Calculated properties

When K3InBr4 [I4/mmm] is calculated with r2SCAN+rVV10, the formation energy is -1.65 eV per atom.

We ran r2SCAN meta-GGA on Li6H5F [C2/m, #12] and found that its formation energy is -0.91 eV per atom.

When Ba7Se5S [Cmcm, #63] is calculated with r2SCAN+rVV10, the formation energy is -2.14 eV per atom.

When K2CeMgTe4 [P2/m, #10] is calculated with r2SCAN+rVV10, the formation energy is -1.29 eV per atom.

When Ta6RhSn [Pm-3, #200] is calculated with r2SCAN meta-GGA, the formation energy is -0.16 eV per atom.

When Ba2CaYCo8O14 [P1] is calculated with r2SCAN+U, the formation energy is -1.94 eV per atom.

We ran r2SCAN meta-GGA on La2RuGa [P21/m, #11] and found that its formation energy is -0.48 eV per atom.

We ran r2SCAN meta-GGA on SrPtZn2 [Cmcm] and found that its formation energy is -0.62 eV per atom.

We ran r2SCAN+rVV10 on Rb2ThI5Br [I4mm, #107] and found that its formation energy is -1.63 eV per atom.

We ran r2SCAN meta-GGA on ordered Zr0.75Ti0.25As [P3m1, #156] and found that its formation energy is -1.26 eV per atom.

We ran r2SCAN meta-GGA on Ti2V2GeSi [P4mm, #99] and found that its formation energy is -0.68 eV per atom.

When Ti4MnIr5 [P4/mmm, #123] is calculated with r2SCAN meta-GGA, the formation energy is -0.83 eV per atom.

When Ba2In2As3 [C2/m] is calculated with r2SCAN+rVV10, the formation energy is -0.91 eV per atom.

When Tl3AgMn2Cl9 [P-3m1, #164] is calculated with r2SCAN+U+rVV10, the formation energy is -1.25 eV per atom.

When Hf4Co4Si7 [I4/mmm, #139] is calculated with r2SCAN meta-GGA, the formation energy is -0.74 eV per atom.

We ran r2SCAN meta-GGA on Rb2HfH6 [Ama2, #40] and found that its formation energy is -0.38 eV per atom.

When CuNi2Br6 [P-1, #2] is calculated with r2SCAN+U+rVV10, the formation energy is -0.57 eV per atom.

When Ba2RuO5 [P4/mmm, #123] is calculated with r2SCAN meta-GGA, the formation energy is -2.10 eV per atom.

We ran r2SCAN+rVV10 on C20H20N2O8Zn [P-1] and found that its formation energy is -0.37 eV per atom.

When PuAgGa [P-6m2, #187] is calculated with r2SCAN meta-GGA, the formation energy is -0.36 eV per atom.

When La2Fe12Si7 [P-6, #174] is calculated with r2SCAN meta-GGA, the formation energy is -0.23 eV per atom.

We ran r2SCAN meta-GGA on YbMgCdP2 [P3m1, #156] and found that its formation energy is -0.94 eV per atom.

We ran r2SCAN meta-GGA on SrCuZn2Ga [Imm2, #44] and found that its formation energy is -0.26 eV per atom.

When Mg2Rh2B [Cmmm, #65] is calculated with r2SCAN meta-GGA, the formation energy is -0.55 eV per atom.